DFT results

Q: What does r²SCAN+U give for monoclinic MnFeF5 (space group C2/c)?
A: The energy of formation is -2.74 eV per atom.

Q: What does r²SCAN+rVV10 give for tetragonal HgAl2Te4 (space group I-42m)?
A: The density is 5.70 g/cm³, the energy above competing phases is 12 meV/atom and the cohesive energy is 3.05 eV/atom.
In the lab, HgAl2Te4 (defect chalcopyrite, I-4) shows a density of 5.81 g/cm³ (structure assignment uncertain).

Task: estimate the r2SCAN result for tetragonal BaFeAsH (space group P4/nmm).
Answer: net moment 0.00 μB per atom

Task: estimate the r2SCAN result for orthorhombic Pd2B (space group Pnma).
Answer: net moment 0.00 μB per atom

Task: estimate the PBE result for orthorhombic Sc2TiNi3Si3 (space group Amm2).
Answer: energy of formation -0.83 eV per atom

Q: What does r2SCAN give for orthorhombic Li2Mg5B4N8 (space group I222)?
A: The energy of formation is -1.04 eV per atom.

Q: What does r²SCAN0 give for cubic perovskite cesium calcium fluoride?
A: The net moment is 0.00 μB per atom.

Task: estimate the r2SCAN result for hexagonal Mg3SbN (space group P63/mmc).
Answer: energy of formation -0.60 eV per atom

Task: estimate the r²SCAN+rVV10 result for orthorhombic SrCu2SnSe4 (copper strontium tin selenide) (space group Ama2).
Answer: density 5.48 g/cm³ and cohesive energy 3.89 eV/atom

Q: What does r²SCAN+rVV10 give for rhombohedral PbGeTe3 (space group R-3)?
A: The density is 6.76 g/cm³, the energy above competing phases is 39 meV/atom, the cohesive energy is 3.11 eV/atom and the states at Fermi level is 0.44 per eV per atom.

Task: estimate the HSE06 result for tetragonal ZnVF4 (space group I41md).
Answer: calculated least direct gap 2.57 eV

Q: What does LDA against the same mixture give for monoclinic Sn9Si16O30S20 (space group C2) (compare: mixture)?
A: The energy in LDA above the mixture of its competing phases is 38 meV per atom.